First-principles data

Task: estimate the r²SCAN-D4/SMD//B3LYP-D4 with no outer waters result for the aqueous conversion of [Sn(HSO4)(SO4)(OH)(H2O)3] (octahedral, singlet, ligand bound by 2 sulfuryl O, protonated at sulfuryl O) to [Sn(HSO4)2(OH)2(H2O)2] (octahedral, singlet, ligand bound by 2 sulfuryl O, protonated at sulfuryl O ×2) (balanced by liquid water; ligand, in any protonation state: sulfate) (remark: not checked against measurements).
Answer: standard Gibbs free energy change at 25 °C 6.3 kJ mol⁻¹

Q: What does ωB97M-V/SMD//B3LYP-D4 with no outer waters give for the aqueous conversion of [Hg(C3H2O4)(OH)(H2O)]⁻ (T-shaped, singlet, ligand bound by 1 carboxyl O) to [Hg(C3H3O4)(OH)2]⁻ (T-shaped, singlet, ligand bound by 1 carboxyl O, protonated at carboxyl O) (balanced by liquid water; ligand, in any protonation state: malonate) (remark: not checked against measurements)?
A: The standard Gibbs free energy change at 25 °C is 12.1 kJ mol⁻¹.

Q: What does LC-ωPBE-D3(BJ)/SMD//B3LYP-D4 with no outer waters give for the aqueous conversion of [Mn(C6H4O2)2(H2O)]²⁻ (distorted trigonal bipyramidal, sextet, ligand bound by 4 phenolic O) to [Mn(C6H4O2)2]²⁻ (tetrahedral, sextet, ligand bound by 4 phenolic O) (balanced by liquid water; ligand, in any protonation state: catecholate) (remark: not checked against measurements)?
A: The standard Gibbs free energy change at 25 °C is -11.6 kJ mol⁻¹.